Relaxed structures from a DFT study of these cases:
- interstitial Cl in Al6Re (Cmcm)
- off-center Cl on Al's site in Al6Re (Cmcm)
- off-center Cl on Re's site in Al6Re (Cmcm)
- the rearranged defect that replaces one Al with Cl in Al6Re (Cmcm)

They can include metastable forms and reference structures, such as a clean host or a free molecule. Learned potentials proposed many of the starting structures, and made any amorphous part.

A periodic cell (Al192ClRe32), relaxed in r2SCAN:
225
Lattice="0 13.1501 -8.9985 0 13.1501 8.9985 15.1758 0 8.9985" pbc="T T T"
Al 0.006 12.278 -8.097
Al 1.371 14.522 -6.758
Re 0.004 10.142 -6.748
Al 0.011 12.275 -5.409
Al 1.331 9.846 -4.498
Al 2.46 13.148 -4.512
Al 5.128 13.148 -4.512
Al 1.335 16.422 -4.5
Al 0.01 7.448 -3.598
Al 3.794 10.704 -3.601
Al 7.697 14.023 -3.62
Al 1.368 5.21 -2.25
Al 2.421 8.486 -2.25
Al 5.167 8.486 -2.25
Al 1.35 11.773 -2.25
Al 6.238 11.773 -2.25
Al 8.978 11.765 -2.25
Re 3.794 12.799 -2.25
Al 2.146 14.757 -2.25
Al 5.442 14.757 -2.25
Re 7.619 16.155 -2.25
Cl 3.794 16.3 -2.25
Al 1.409 18.361 -2.25
Re 3.794 19.57 -2.25
Al 0.01 7.448 -0.901
Al 3.794 10.704 -0.898
Al 7.697 14.023 -0.879
Al 3.794 17.83 -0.236
Al 1.327 3.286 -0.003
Al 2.463 6.542 0.01
Al 5.125 6.542 0.01
Al 1.331 9.846 -0.001
Al 6.257 9.846 -0.001
Al 8.924 9.861 0.004
Al 2.46 13.148 0.013
Al 5.128 13.148 0.013
Al 10.074 13.114 0.011
Al 12.725 13.159 0.003
Al 1.335 16.422 0.001
Al 6.253 16.422 0.001
Al 8.925 16.487 -0.001
Al 2.4 20.022 -0.048
Al 5.188 20.022 -0.048
Al 1.325 22.983 0.004
Al 3.794 2.414 0.908
Al 7.6 5.696 0.897
Al 3.794 8.925 0.868
Al 11.382 8.992 0.903
Al 0.011 12.275 0.91
Al 7.577 12.275 0.91
Al 3.794 15.531 0.9
Al 11.377 15.567 0.903
Al 0.024 18.877 0.913
Al 7.564 18.877 0.913
Al 3.794 22.21 0.973
Re 3.794 0.259 2.231
Al 2.398 4.63 2.212
Al 5.19 4.63 2.212
Re 11.382 6.859 2.25
Al 1.36 7.935 2.191
Al 6.228 7.935 2.191
Re 0.004 10.142 2.248
Re 7.584 10.142 2.248
Al 12.754 11.228 2.246
Re 11.382 13.43 2.25
Al 8.962 14.516 2.239
Re 7.595 16.722 2.245
Al 12.752 17.81 2.239
Re 3.794 19.967 2.191
Al 8.965 21.095 2.236
Al 2.42 24.374 2.249
Al 5.168 24.374 2.249
Re 7.595 3.572 2.254
Re 3.794 6.817 2.308
Al 8.965 7.945 2.264
Al 2.42 11.224 2.251
Al 5.168 11.224 2.251
Al 10.009 11.228 2.253
Re 3.794 13.409 2.268
Al 1.371 14.522 2.259
Al 6.217 14.522 2.259
Al 13.801 14.516 2.26
Al 2.398 17.78 2.287
Al 5.19 17.78 2.287
Al 10.012 17.81 2.26
Al 1.36 21.086 2.309
Al 6.228 21.086 2.309
Al 3.794 9.06 3.526
Al 3.794 2.381 3.599
Al 0.024 5.726 3.586
Al 7.564 5.726 3.586
Al 11.382 8.992 3.596
Al 0.006 12.278 3.598
Al 7.582 12.278 3.598
Al 3.794 15.564 3.591
Al 11.387 15.567 3.596
Al 7.6 18.846 3.602
Al 3.794 22.076 3.631
Al 6.253 3.271 4.498
Al 8.925 3.337 4.5
Al 10.059 6.554 4.492
Al 12.718 6.594 4.498
Al 2.4 6.872 4.547
Al 5.188 6.872 4.547
Al 1.325 9.833 4.496
Al 6.263 9.833 4.496
Al 8.924 9.883 4.497
Al 13.84 9.861 4.495
Al 12.69 13.114 4.488
Al 2.462 13.164 4.506
Al 5.126 13.164 4.506
Al 10.039 13.159 4.496
Al 1.327 16.436 4.502
Al 6.261 16.436 4.502
Al 8.921 16.421 4.496
Al 13.839 16.487 4.5
Al 2.463 19.692 4.489
Al 5.125 19.692 4.489
Al 10.046 19.744 4.498
Al 12.705 19.705 4.492
Al 6.257 22.996 4.5
Al 8.924 23.011 4.495
Al 3.794 4.68 4.736
Al 11.394 4.163 5.403
Al 7.651 7.461 5.416
Al 11.379 10.735 5.404
Al 3.794 10.76 5.401
Al 0.005 14.022 5.406
Al 7.583 14.022 5.406
Al 15.066 14.023 5.379
Al 3.794 17.309 5.403
Al 11.369 17.313 5.403
Al 7.578 20.598 5.4
Al 15.113 20.611 5.416
Al 11.384 23.885 5.404
Al 10.042 1.939 6.749
Al 12.764 1.918 6.749
Al 6.179 5.211 6.749
Al 8.961 5.219 6.749
Al 13.808 5.209 6.749
Re 11.394 6.3 6.749
Al 10.033 8.508 6.749
Al 12.761 8.498 6.749
Al 2.423 8.584 6.749
Al 5.165 8.584 6.749
Re 7.614 9.605 6.749
Re 15.174 9.578 6.749
Al 1.375 11.786 6.749
Al 6.213 11.786 6.749
Al 8.96 11.8 6.749
Al 13.785 11.765 6.749
Re 3.794 12.893 6.749
Re 11.375 12.872 6.749
Al 2.421 15.079 6.749
Al 5.167 15.079 6.749
Al 10 15.068 6.749
Al 12.722 15.089 6.749
Re 0.002 16.16 6.749
Re 7.586 16.16 6.749
Re 15.144 16.155 6.749
Al 6.219 18.36 6.749
Al 8.956 18.359 6.749
Al 13.803 18.369 6.749
Re 3.794 19.444 6.749
Re 11.369 19.45 6.749
Al 10.002 21.648 6.749
Al 12.73 21.658 6.749
Re 7.59 22.728 6.749
Re 15.15 22.756 6.749
Re 11.389 26.022 6.749
Al 11.394 4.163 8.095
Al 7.651 7.461 8.081
Al 11.379 10.735 8.094
Al 3.794 10.76 8.096
Al 0.005 14.022 8.092
Al 7.583 14.022 8.092
Al 15.066 14.023 8.119
Al 3.794 17.309 8.095
Al 11.369 17.313 8.095
Al 7.578 20.598 8.098
Al 15.113 20.611 8.081
Al 11.384 23.885 8.094
Al 13.843 3.271 9.002
Al 10.059 6.554 9.006
Al 12.718 6.594 8.999
Al 6.263 9.833 9.002
Al 8.924 9.883 9.001
Al 13.84 9.861 9.003
Al 12.69 13.114 9.01
Al 2.462 13.164 8.992
Al 5.126 13.164 8.992
Al 10.039 13.159 9.001
Al 6.261 16.436 8.996
Al 8.921 16.421 9.002
Al 13.839 16.487 8.998
Al 10.046 19.744 8.999
Al 12.705 19.705 9.006
Al 13.839 23.033 9.001
Al 15.164 5.696 9.895
Al 11.382 8.992 9.902
Al 7.582 12.278 9.9
Al 11.387 15.567 9.902
Re 11.382 6.859 11.248
Re 7.584 10.142 11.249
Al 10.009 11.228 11.245
Re 11.382 13.43 11.248
Al 6.217 14.522 11.239
Al 13.801 14.516 11.238
Re 15.168 16.722 11.243
Al 10.012 17.81 11.238
Al 13.798 21.095 11.234
Re 15.168 3.572 11.253
Al 13.798 7.945 11.262
Al 12.754 11.228 11.251
Al 8.962 14.516 11.259
Al 12.752 17.81 11.259
Al 11.382 8.992 12.594
Al 7.577 12.275 12.588
Al 11.377 15.567 12.594
Al 15.164 18.846 12.601
Al 13.839 9.883 13.496
Al 10.074 13.114 13.487
Al 12.725 13.159 13.495
Al 13.843 16.421 13.494
Al 13.803 11.8 15.747

A periodic cell (Al191ClRe32), relaxed in r2SCAN:
224
Lattice="0 13.1501 -8.9985 0 13.1501 8.9985 15.1758 0 8.9985" pbc="T T T"
Re 0.007 10.126 -6.725
Al 1.438 14.563 -6.581
Al 0.013 12.244 -5.324
Al 1.334 9.829 -4.477
Al 5.138 13.177 -4.473
Al 1.344 16.48 -4.469
Al 2.474 13.163 -4.447
Al 0 7.434 -3.577
Al 3.797 10.76 -3.619
Al 7.593 14.021 -3.594
Al 0.004 14.052 -3.596
Al 3.794 17.324 -3.562
Al 0.006 20.603 -3.599
Al 1.372 5.226 -2.27
Al 6.22 11.781 -2.251
Al 8.962 11.784 -2.261
Al 2.432 8.497 -2.249
Al 5.168 8.495 -2.244
Al 1.371 11.782 -2.244
Re 3.797 12.875 -2.231
Al 2.429 15.084 -2.218
Al 5.167 15.082 -2.238
Re 0.001 16.169 -2.236
Re 7.592 16.16 -2.245
Al 1.375 18.373 -2.227
Re 3.801 19.458 -2.239
Re 0.01 22.742 -2.246
Al 0.008 7.448 -0.895
Al 3.799 10.724 -0.915
Al 7.58 14.018 -0.906
Al 3.8 17.333 -0.878
Al 1.323 3.385 -0.028
Al 2.464 6.537 -0.003
Al 5.129 6.554 -0.005
Al 1.333 9.858 -0.006
Al 6.263 9.859 -0.006
Al 8.925 9.862 -0.005
Al 2.46 13.15 0
Al 5.128 13.15 0
Al 10.029 13.15 0
Al 12.654 13.15 0
Al 1.333 16.442 0.006
Al 6.263 16.441 0.006
Al 8.925 16.438 0.005
Al 5.129 19.746 0.005
Al 2.464 19.763 0.003
Al 1.323 22.915 0.028
Al 3.773 2.386 0.935
Al 7.593 5.698 0.898
Al 3.8 8.968 0.878
Al 11.39 8.994 0.905
Al 7.58 12.282 0.906
Al 3.799 15.576 0.915
Al 11.388 15.566 0.916
Al 0.008 18.852 0.895
Al 7.586 18.856 0.907
Al 3.805 22.175 0.919
Al 14.89 12.284 1.075
Re 0.01 3.558 2.246
Al 5.168 4.642 2.245
Re 3.801 6.842 2.239
Re 11.381 6.853 2.247
Al 1.375 7.927 2.227
Al 6.22 7.935 2.236
Al 8.962 7.941 2.243
Re 0.001 10.132 2.236
Re 7.592 10.14 2.245
Al 2.429 11.216 2.218
Al 5.167 11.218 2.238
Al 9.992 11.237 2.245
Re 3.797 13.425 2.231
Al 1.371 14.518 2.244
Al 2.432 17.804 2.249
Al 5.168 17.806 2.244
Al 12.757 17.798 2.25
Al 8.96 21.096 2.248
Re 7.6 3.572 2.253
Al 2.429 4.652 2.281
Al 12.698 11.175 2.342
Re 11.373 13.425 2.259
Al 6.22 14.519 2.251
Al 8.962 14.516 2.261
Al 13.812 14.516 2.289
Re 7.596 16.72 2.252
Al 10.013 17.805 2.257
Re 3.799 20.01 2.251
Al 1.372 21.075 2.27
Al 6.22 21.092 2.251
Al 5.151 24.382 2.254
Re 3.831 0.288 2.363
Al 2.433 24.374 2.363
Al 3.834 2.448 3.625
Al 0.006 5.697 3.599
Al 7.588 5.714 3.585
Al 3.794 8.977 3.562
Al 11.373 8.974 3.611
Al 0.004 12.248 3.596
Al 7.593 12.28 3.594
Al 3.797 15.541 3.619
Al 11.387 15.563 3.6
Al 0 18.867 3.577
Al 7.593 18.855 3.596
Al 3.801 22.128 3.615
Al 2.474 13.138 4.447
Al 6.269 3.309 4.509
Al 8.923 3.289 4.499
Al 2.465 6.575 4.499
Al 5.127 6.575 4.499
Al 10.047 6.575 4.499
Al 12.715 6.575 4.499
Al 1.344 9.821 4.469
Al 6.269 9.841 4.489
Al 13.845 9.835 4.516
Al 8.923 9.861 4.499
Al 5.138 13.124 4.473
Al 12.71 13.149 4.51
Al 10.047 13.156 4.506
Al 6.262 16.438 4.496
Al 8.92 16.43 4.505
Al 13.848 16.444 4.505
Al 1.334 16.472 4.477
Al 2.468 19.725 4.499
Al 5.132 19.725 4.499
Al 10.054 19.725 4.499
Al 12.717 19.725 4.499
Al 6.262 23.013 4.503
Al 8.92 23.021 4.493
Al 0.013 14.056 5.324
Al 11.373 4.176 5.387
Al 7.588 7.436 5.414
Al 3.834 10.702 5.373
Al 11.382 10.738 5.402
Al 7.58 14.014 5.41
Al 3.801 17.323 5.383
Al 11.382 17.308 5.403
Al 7.593 20.596 5.402
Al 11.387 23.888 5.399
Al 1.438 11.738 6.581
Re 3.831 12.862 6.635
Al 2.433 15.076 6.636
Al 12.698 1.975 6.657
Al 2.429 8.498 6.718
Re 7.6 9.578 6.745
Al 8.952 11.789 6.746
Al 13.802 11.786 6.744
Al 5.151 15.069 6.745
Re 0.007 16.174 6.725
Al 6.22 18.359 6.747
Al 13.802 18.36 6.746
Re 3.799 19.441 6.748
Re 11.385 19.446 6.749
Al 10.013 21.645 6.742
Al 12.757 21.653 6.749
Re 7.596 22.731 6.746
Re 11.373 26.025 6.74
Al 9.992 1.913 6.754
Al 6.22 5.216 6.762
Al 8.962 5.209 6.756
Al 13.799 5.208 6.755
Re 11.381 6.297 6.751
Al 5.168 8.508 6.754
Al 10.011 8.498 6.753
Al 12.75 8.498 6.756
Re 15.174 9.581 6.758
Al 6.213 11.777 6.761
Re 11.378 12.871 6.753
Al 9.997 15.065 6.759
Al 12.748 15.076 6.753
Re 7.579 16.154 6.751
Al 8.96 18.354 6.75
Al 11.39 4.156 8.094
Al 7.593 7.452 8.101
Al 11.379 10.735 8.094
Al 3.773 10.764 8.063
Al 7.527 14.012 8.096
Al 15.17 14.021 8.093
Al 3.805 17.276 8.079
Al 11.374 17.306 8.093
Al 7.586 20.595 8.092
Al 15.168 20.593 8.083
Al 11.388 23.884 8.082
Al 13.852 3.258 8.995
Al 10.051 6.57 9.002
Al 12.712 6.582 8.998
Al 6.25 9.853 8.991
Al 8.914 9.879 8.998
Al 13.84 9.861 8.998
Cl 1.508 13.15 8.999
Al 4.95 13.15 8.999
Al 10.029 13.15 8.999
Al 12.703 13.15 8.999
Al 6.25 16.448 9.006
Al 8.914 16.421 8.999
Al 13.84 16.44 8.999
Al 10.051 19.73 8.995
Al 12.712 19.718 8.999
Al 13.852 23.042 9.002
Al 15.168 5.707 9.914
Al 11.374 8.995 9.904
Al 7.527 12.288 9.901
Al 15.17 12.279 9.904
Al 11.379 15.565 9.903
Re 11.385 6.854 11.248
Re 7.579 10.146 11.246
Al 9.997 11.236 11.238
Al 12.748 11.225 11.244
Re 11.378 13.429 11.244
Al 6.213 14.523 11.236
Re 15.174 16.719 11.239
Al 10.011 17.802 11.244
Al 12.75 17.802 11.241
Al 13.799 21.092 11.242
Al 13.802 7.941 11.251
Al 8.952 14.511 11.251
Al 13.802 14.515 11.253
Al 11.382 8.992 12.594
Al 7.58 12.287 12.587
Al 11.382 15.562 12.595
Al 13.848 9.856 13.492
Al 10.047 13.144 13.491
Al 12.71 13.151 13.487
Al 13.845 16.465 13.481
Al 13.812 11.784 15.708
Al 14.89 14.016 16.922

A periodic cell (Al191ClRe32), relaxed in r2SCAN:
224
Lattice="0 13.1501 -8.9985 0 13.1501 8.9985 15.1758 0 8.9985" pbc="T T T"
Re 0.013 10.13 -6.733
Al 1.341 14.605 -6.442
Al 1.318 9.77 -4.462
Al 2.452 13.118 -4.471
Al 5.118 13.15 -4.521
Al 1.331 16.545 -4.442
Al 3.778 10.733 -3.602
Al 7.583 14.024 -3.606
Al 0.006 14.074 -3.612
Al 3.809 17.345 -3.598
Al 0.008 20.586 -3.573
Al 1.372 5.228 -2.26
Al 5.169 8.493 -2.262
Al 1.359 11.786 -2.25
Al 6.216 11.785 -2.252
Al 8.968 11.787 -2.252
Re 3.794 12.876 -2.264
Al 2.423 15.085 -2.254
Al 5.165 15.077 -2.274
Re 7.593 16.156 -2.251
Al 2.431 8.494 -2.226
Al 1.376 18.373 -2.205
Re 3.803 19.457 -2.235
Re 0.015 22.734 -2.247
Al 0.009 7.468 -0.868
Al 3.797 10.749 -0.9
Al 7.586 14.017 -0.916
Al 3.802 17.312 -0.906
Al 1.33 3.398 0.001
Al 2.464 6.523 0.005
Al 5.127 6.551 -0.002
Al 1.329 9.881 -0.006
Al 6.261 9.857 -0.012
Al 8.927 9.86 -0.008
Al 2.457 13.159 -0.011
Al 5.127 13.163 -0.015
Al 10.039 13.151 0
Al 12.678 13.175 0.014
Al 1.336 16.426 0.012
Al 6.261 16.43 -0.003
Al 8.925 16.436 0
Al 2.47 19.74 0.008
Al 5.134 19.74 0.003
Al 1.333 22.944 0.024
Al 7.59 5.697 0.904
Al 3.796 8.962 0.861
Al 11.392 8.985 0.902
Al 7.583 12.276 0.897
Al 3.797 15.584 0.921
Al 11.381 15.572 0.924
Al 0.008 18.832 0.884
Al 7.587 18.853 0.902
Al 3.802 22.155 0.905
Al 3.839 2.512 0.985
Al 14.988 12.308 1.068
Re 3.727 0.296 2.245
Re 11.382 6.848 2.25
Re 3.797 6.851 2.247
Al 1.374 7.931 2.217
Al 6.221 7.935 2.227
Al 8.963 7.936 2.247
Re 0.004 10.133 2.242
Re 7.595 10.137 2.239
Al 2.429 11.22 2.212
Al 5.169 11.218 2.219
Al 10 11.232 2.242
Re 3.799 13.424 2.223
Re 7.597 16.717 2.246
Al 5.171 17.801 2.24
Al 12.748 17.801 2.247
Al 8.957 21.099 2.248
Al 5.146 24.403 2.174
Re 7.591 3.56 2.252
Al 2.419 4.67 2.3
Al 5.171 4.657 2.279
Al 12.717 11.187 2.308
Re 11.378 13.426 2.255
Al 1.372 14.513 2.266
Al 6.22 14.518 2.257
Al 8.96 14.512 2.26
Al 13.797 14.521 2.317
Re 0.001 16.718 2.255
Al 2.431 17.801 2.253
Al 10.01 17.808 2.254
Re 3.801 20.002 2.25
Al 1.376 21.073 2.256
Al 6.22 21.088 2.25
Al 2.457 24.248 2.483
Al 3.796 8.999 3.547
Al 7.589 5.698 3.594
Al 11.377 8.974 3.605
Al 7.594 12.272 3.589
Al 3.8 15.533 3.619
Al 11.378 15.56 3.609
Al 0.005 18.88 3.568
Al 7.596 18.854 3.593
Al 3.83 22.098 3.635
Al 3.801 2.388 3.657
Al 15.166 12.217 3.704
Al 2.476 13.129 4.448
Al 6.261 3.275 4.499
Al 8.924 3.286 4.499
Al 2.459 6.571 4.506
Al 5.126 6.591 4.503
Al 10.051 6.569 4.5
Al 12.718 6.564 4.503
Al 1.344 9.82 4.481
Al 6.267 9.843 4.485
Al 13.836 9.826 4.51
Al 8.926 9.858 4.493
Al 5.136 13.111 4.466
Al 10.045 13.149 4.501
Al 12.707 13.146 4.512
Al 6.26 16.449 4.491
Al 8.92 16.437 4.501
Al 1.346 16.492 4.495
Al 13.837 16.457 4.517
Al 2.461 19.742 4.505
Al 5.133 19.7 4.498
Al 10.05 19.728 4.501
Al 12.714 19.739 4.505
Al 6.253 23.041 4.492
Al 8.916 23.025 4.49
Al 0.002 14.131 5.226
Al 11.375 4.167 5.402
Al 7.593 7.437 5.405
Al 15.162 7.414 5.448
Al 3.827 10.687 5.394
Al 11.381 10.734 5.405
Al 7.581 14.025 5.388
Al 3.798 17.327 5.372
Al 11.379 17.314 5.406
Al 7.588 20.603 5.396
Al 11.384 23.888 5.4
Al 1.424 11.776 6.637
Re 3.831 12.855 6.636
Al 12.737 1.964 6.681
Al 6.221 5.21 6.75
Al 2.431 8.494 6.747
Al 10.013 8.494 6.747
Re 7.604 9.577 6.74
Al 6.221 11.774 6.739
Al 8.954 11.789 6.74
Al 13.799 11.786 6.738
Al 2.412 15.023 6.672
Al 5.148 15.069 6.715
Al 10.001 15.071 6.746
Re 7.58 16.158 6.745
Al 6.222 18.365 6.744
Al 8.959 18.358 6.749
Al 10.011 21.649 6.743
Re 7.59 22.738 6.74
Al 10.008 1.912 6.756
Al 8.964 5.205 6.753
Al 13.803 5.2 6.782
Re 11.384 6.294 6.755
Al 5.17 8.505 6.76
Al 12.747 8.498 6.765
Re 15.167 9.581 6.76
Re 11.377 12.872 6.75
Al 12.747 15.076 6.757
Re 0.023 16.161 6.751
Re 15.171 16.171 6.775
Al 13.8 18.364 6.763
Re 3.798 19.442 6.751
Re 11.382 19.449 6.752
Al 12.758 21.649 6.761
Re 11.41 26.025 6.753
Al 3.798 17.266 8.044
Al 11.396 4.157 8.104
Al 7.595 7.444 8.091
Al 11.376 10.739 8.096
Al 3.786 10.777 8.081
Al 7.55 14.017 8.076
Al 15.171 14.007 8.081
Al 11.374 17.311 8.099
Al 7.584 20.598 8.09
Al 15.173 20.603 8.108
Al 11.399 23.886 8.096
Al 5.014 13.195 8.947
Al 13.861 3.216 9.008
Al 10.049 6.57 9.002
Al 12.708 6.592 9.001
Al 6.255 9.831 8.983
Al 8.916 9.87 8.995
Al 13.837 9.875 9.002
Al 12.709 13.147 9.003
Al 10.036 13.159 8.998
Al 8.915 16.417 8.997
Al 13.842 16.428 9.011
Al 6.256 16.463 8.995
Al 10.048 19.73 8.997
Al 12.712 19.721 9.002
Al 13.857 23.031 9
Cl 1.869 13.241 9.467
Al 15.157 5.703 9.904
Al 11.375 8.995 9.901
Al 7.543 12.285 9.878
Al 15.171 12.297 9.931
Al 11.382 15.563 9.904
Re 11.381 6.856 11.249
Al 13.799 7.947 11.24
Re 7.572 10.151 11.236
Al 9.997 11.237 11.232
Re 11.38 13.429 11.249
Al 6.195 14.502 11.233
Al 8.955 14.512 11.246
Al 10.007 17.799 11.24
Al 12.752 17.801 11.237
Al 13.802 21.089 11.24
Re 15.17 3.576 11.26
Al 12.75 11.226 11.254
Al 13.806 14.512 11.278
Al 15.167 5.727 12.586
Al 11.375 8.995 12.59
Al 15.173 12.218 12.636
Al 7.582 12.289 12.572
Al 11.385 15.566 12.592
Al 13.845 9.828 13.489
Al 10.05 13.148 13.496
Al 12.713 13.158 13.486
Al 13.842 16.502 13.498
Al 13.824 11.758 15.67
Al 15.011 13.948 16.872

A periodic cell (Al191ClRe32), relaxed in r2SCAN:
224
Lattice="0 13.1501 -8.9985 0 13.1501 8.9985 15.1758 0 8.9985" pbc="T T T"
Re 0.005 10.14 -6.753
Al 1.359 14.527 -6.808
Al 0.047 12.26 -5.381
Al 1.328 9.682 -4.531
Al 2.446 13.359 -4.508
Al 5.133 13.409 -4.546
Al 1.335 16.378 -4.506
Cl 4.322 11.11 -3.872
Al 3.792 17.285 -3.587
Al 0 20.585 -3.584
Al 7.589 13.96 -3.511
Al 1.375 5.207 -2.267
Re 0.012 9.579 -2.268
Al 1.391 11.784 -2.291
Re 3.833 12.871 -2.262
Al 1.372 18.349 -2.258
Re 3.791 19.436 -2.268
Al 2.443 8.512 -2.228
Al 5.175 8.48 -2.153
Al 8.997 11.767 -2.222
Al 2.434 15.066 -2.209
Al 5.173 15.073 -2.203
Re 7.593 16.152 -2.25
Al 6.314 11.824 -2.047
Al 3.768 10.661 -0.97
Al 0.022 7.468 -0.887
Al 0.01 14.008 -0.915
Al 3.792 17.301 -0.91
Al 0.004 20.605 -0.892
Al 7.615 14.081 -0.815
Al 1.327 3.311 -0.015
Al 2.469 6.574 -0.004
Al 5.127 6.558 0.007
Al 6.252 9.84 0.031
Al 1.335 9.867 -0.001
Al 8.931 9.851 0.021
Al 2.47 13.117 -0.016
Al 10.062 13.139 0.014
Al 5.11 13.153 0.014
Al 12.72 13.167 0.002
Al 1.326 16.435 -0.001
Al 6.256 16.457 0.002
Al 8.925 16.475 0
Al 2.46 19.698 -0.028
Al 5.124 19.706 -0.026
Al 1.332 23.033 -0.009
Al 3.787 2.407 0.828
Al 7.596 5.71 0.924
Al 3.796 8.996 0.925
Al 11.386 8.991 0.913
Al 7.588 12.242 0.88
Al 15.166 12.293 0.919
Al 3.789 15.558 0.908
Al 11.378 15.573 0.913
Al 7.582 18.866 0.909
Al 3.777 22.114 0.9
Re 3.786 0.309 2.222
Re 7.593 3.568 2.244
Al 2.409 4.674 2.234
Al 5.175 4.667 2.239
Al 1.371 7.941 2.238
Al 2.422 11.217 2.241
Re 3.793 13.415 2.243
Al 1.37 14.504 2.235
Al 6.223 14.509 2.225
Al 8.961 14.522 2.233
Al 12.752 17.81 2.243
Re 3.782 19.951 2.197
Al 1.37 21.061 2.176
Al 6.176 21.095 2.206
Al 2.44 24.375 2.227
Al 5.155 24.401 2.151
Re 3.795 6.851 2.26
Re 11.386 6.853 2.255
Al 6.22 7.933 2.271
Al 8.963 7.936 2.268
Re 7.594 10.137 2.268
Al 5.163 11.217 2.254
Al 10.017 11.229 2.25
Al 12.763 11.232 2.252
Re 11.386 13.433 2.254
Al 13.804 14.518 2.275
Re 7.583 16.728 2.253
Al 2.419 17.778 2.255
Al 5.159 17.787 2.263
Al 10.008 17.808 2.258
Al 8.941 21.1 2.259
Al 3.786 2.5 3.492
Al 0.002 5.712 3.585
Al 7.59 5.682 3.62
Al 3.795 8.986 3.603
Al 11.392 8.99 3.601
Al 0.001 12.271 3.597
Al 7.594 12.294 3.578
Al 3.789 15.542 3.598
Al 11.378 15.566 3.604
Al 0.006 18.867 3.565
Al 7.561 18.885 3.58
Al 3.731 22.083 3.607
Al 6.255 3.225 4.489
Al 8.915 3.256 4.498
Al 2.46 6.581 4.496
Al 5.123 6.567 4.497
Al 10.054 6.585 4.506
Al 12.716 6.557 4.499
Al 1.329 9.853 4.495
Al 6.258 9.873 4.507
Al 8.925 9.863 4.507
Al 13.855 9.881 4.496
Al 2.459 13.148 4.49
Al 5.132 13.15 4.491
Al 12.713 13.125 4.496
Al 10.051 13.151 4.5
Al 1.328 16.425 4.493
Al 6.261 16.395 4.488
Al 8.921 16.456 4.497
Al 13.848 16.457 4.501
Al 10.052 19.698 4.497
Al 12.713 19.731 4.502
Al 2.462 19.754 4.477
Al 5.116 19.871 4.496
Al 6.275 22.801 4.518
Al 8.899 23.071 4.518
Al 3.802 17.344 5.345
Al 11.374 4.16 5.402
Al 15.149 7.397 5.442
Al 7.586 7.455 5.391
Al 3.791 10.732 5.402
Al 11.385 10.729 5.412
Al 7.594 14.007 5.416
Al 15.139 14.031 5.394
Al 11.384 17.307 5.41
Al 11.39 23.879 5.416
Al 7.65 20.552 5.468
Al 12.754 1.922 6.736
Al 6.216 5.198 6.729
Al 8.96 5.207 6.737
Al 5.162 8.489 6.739
Al 12.756 8.498 6.742
Al 1.371 11.781 6.726
Al 6.219 11.786 6.746
Re 3.793 12.87 6.735
Al 2.425 15.076 6.73
Al 5.162 15.076 6.741
Al 10.009 15.07 6.742
Al 12.749 15.071 6.745
Re 7.589 16.162 6.738
Al 6.213 18.363 6.717
Re 3.796 19.443 6.735
Re 15.174 22.731 6.745
Al 10.015 1.921 6.761
Al 13.802 5.203 6.767
Re 11.383 6.295 6.752
Al 2.422 8.493 6.756
Al 10.011 8.495 6.755
Re 7.587 9.582 6.756
Al 8.961 11.782 6.764
Al 13.811 11.78 6.754
Re 11.381 12.868 6.751
Re 15.172 16.156 6.752
Al 8.967 18.349 6.769
Al 13.806 18.358 6.76
Re 11.384 19.442 6.754
Al 12.758 21.642 6.753
Al 10.023 21.653 6.761
Re 7.596 22.729 6.769
Re 11.387 26.02 6.754
Al 3.792 17.311 8.048
Al 11.388 4.158 8.094
Al 7.585 7.432 8.08
Al 3.801 10.732 8.094
Al 11.382 10.734 8.1
Al 0.009 14.015 8.082
Al 7.579 14.047 8.107
Al 11.387 17.306 8.099
Al 7.586 20.606 8.132
Al 11.394 23.888 8.11
Al 13.843 3.27 9.001
Al 10.045 6.57 9.003
Al 12.71 6.595 8.999
Al 6.252 9.847 8.996
Al 8.912 9.851 9.014
Al 13.845 9.858 8.993
Al 2.456 13.126 8.979
Al 5.119 13.149 8.968
Al 10.052 13.146 9
Al 12.716 13.157 8.996
Al 8.922 16.439 8.996
Al 13.842 16.415 8.999
Al 6.256 16.474 8.978
Al 10.055 19.735 9.005
Al 12.714 19.724 9
Al 13.849 23.013 9.001
Al 15.169 5.704 9.892
Al 11.373 8.996 9.913
Al 7.596 12.26 9.866
Al 15.173 12.278 9.907
Al 11.38 15.565 9.908
Al 15.172 18.833 9.881
Al 6.218 14.537 11.133
Re 15.173 3.574 11.244
Re 15.171 10.141 11.246
Al 9.994 11.234 11.247
Al 12.747 11.223 11.249
Re 11.386 13.427 11.247
Al 8.958 14.511 11.241
Re 15.173 16.709 11.247
Al 12.754 17.799 11.24
Al 13.807 21.088 11.241
Re 11.376 6.859 11.252
Al 13.799 7.944 11.253
Re 7.553 10.155 11.275
Al 13.804 14.512 11.263
Al 10.013 17.802 11.263
Al 11.362 8.992 12.603
Al 7.561 12.332 12.551
Al 11.385 15.558 12.6
Al 13.841 9.853 13.494
Al 10.041 13.145 13.498
Al 12.709 13.139 13.497
Al 13.843 16.457 13.498
Al 15.169 14.024 14.391
Al 13.806 11.784 15.75
Re 15.174 16.157 15.744
